[r²SCAN+U] CrGeWO6 (No. 102): mean on-site force constant Φii of Cr = 365 N/m, mean on-site force constant Φii of Ge = 380 N/m, mean on-site force constant Φii of W = 555 N/m, mean on-site force constant Φii of O = 271 N/m
[r²SCAN+U] NiMn4O8 (No. 12): mean on-site force constant Φii of Ni = 184 N/m, mean on-site force constant Φii of Mn = 400 N/m, mean on-site force constant Φii of O = 232 N/m
[r2SCAN] La2ZnPtO6 (No. 148): mean on-site force constant Φii of La = 168 N/m, mean on-site force constant Φii of Zn = 156 N/m, mean on-site force constant Φii of Pt = 668 N/m, mean on-site force constant Φii of O = 174 N/m
[r2SCAN] ZnPtF6 (No. 163): mean on-site force constant Φii of Zn = 163 N/m, mean on-site force constant Φii of Pt = 827 N/m, mean on-site force constant Φii of F = 162 N/m
[r²SCAN+U] ZnCrRhO4 (Imma): mean on-site force constant Φii of Zn = 159 N/m, mean on-site force constant Φii of Cr = 358 N/m, mean on-site force constant Φii of Rh = 530 N/m, mean on-site force constant Φii of O = 247 N/m
[r2SCAN] Ta12O29 (No. 12): mean on-site force constant Φii of Ta = 529 N/m, mean on-site force constant Φii of O = 237 N/m
[r2SCAN] AgZn2GaSe4 (No. 121): mean on-site force constant Φii of Ag = 56 N/m, mean on-site force constant Φii of Zn = 90 N/m, mean on-site force constant Φii of Ga = 157 N/m, mean on-site force constant Φii of Se = 136 N/m
[r2SCAN] GaCrS3 (No. 15): mean on-site force constant Φii of Ga = 177 N/m, mean on-site force constant Φii of Cr = 188 N/m, mean on-site force constant Φii of S = 156 N/m
[r2SCAN] CoSbS3 (No. 62): mean on-site force constant Φii of Co = 229 N/m, mean on-site force constant Φii of Sb = 123 N/m, mean on-site force constant Φii of S = 142 N/m
[r2SCAN] TbMoB4 (No. 55): mean on-site force constant Φii of Tb = 209 N/m, mean on-site force constant Φii of Mo = 391 N/m, mean on-site force constant Φii of B = 247 N/m
[r²SCAN+U] MgCo2SbO6 (No. 146): mean on-site force constant Φii of Mg = 156 N/m, mean on-site force constant Φii of Co = 318 N/m, mean on-site force constant Φii of Sb = 586 N/m, mean on-site force constant Φii of O = 240 N/m
[r²SCAN+rVV10] Ba2MgSe3 (Pnma): mean on-site force constant Φii of Ba = 68 N/m, mean on-site force constant Φii of Mg = 97 N/m, mean on-site force constant Φii of Se = 78 N/m
[r²SCAN+U] Mn3SnO8 (No. 186): mean on-site force constant Φii of Mn = 467 N/m, mean on-site force constant Φii of Sn = 390 N/m, mean on-site force constant Φii of O = 246 N/m
[r2SCAN] Gd3WO6(BO3) (P63): mean on-site force constant Φii of Gd = 207 N/m, mean on-site force constant Φii of W = 673 N/m, mean on-site force constant Φii of B = 642 N/m, mean on-site force constant Φii of O = 251 N/m
[r2SCAN] Ca5Ga2N4 (Cmce): mean on-site force constant Φii of Ca = 113 N/m, mean on-site force constant Φii of Ga = 156 N/m, mean on-site force constant Φii of N = 144 N/m
[r²SCAN+U] TiVO4 (No. 12): mean on-site force constant Φii of Ti = 342 N/m, mean on-site force constant Φii of V = 448 N/m, mean on-site force constant Φii of O = 230 N/m
[r2SCAN] ZrNb2C2 (Immm): mean on-site force constant Φii of Zr = 218 N/m, mean on-site force constant Φii of Nb = 298 N/m, mean on-site force constant Φii of C = 247 N/m
[r²SCAN+rVV10] CaHPO3·H2O (No. 14): mean on-site force constant Φii of Ca = 134 N/m, mean on-site force constant Φii of H = 225 N/m, mean on-site force constant Φii of P = 983 N/m, mean on-site force constant Φii of O = 384 N/m
[r²SCAN+rVV10] ZrTe4 (No. 124): mean on-site force constant Φii of Zr = 156 N/m, mean on-site force constant Φii of Te = 92 N/m
[r2SCAN] beta-B6O: mean on-site force constant Φii of B = 414 N/m, mean on-site force constant Φii of O = 440 N/m
[r2SCAN] BaAl2Ti2O8 (No. 147): mean on-site force constant Φii of Ba = 70 N/m, mean on-site force constant Φii of Al = 443 N/m, mean on-site force constant Φii of Ti = 610 N/m, mean on-site force constant Φii of O = 262 N/m
[r2SCAN] cubic pyrochlore Y2Ge2O7: mean on-site force constant Φii of Y = 251 N/m, mean on-site force constant Φii of Ge = 393 N/m, mean on-site force constant Φii of O = 237 N/m
[r2SCAN] K2La(NO3)5·2H2O (No. 43): mean on-site force constant Φii of K = 34 N/m, mean on-site force constant Φii of La = 194 N/m, mean on-site force constant Φii of N = 951 N/m, mean on-site force constant Φii of H = 277 N/m, mean on-site force constant Φii of O = 405 N/m
[r2SCAN] calcium ferrite-type SrSc2O4: mean on-site force constant Φii of Sr = 152 N/m, mean on-site force constant Φii of Sc = 244 N/m, mean on-site force constant Φii of O = 165 N/m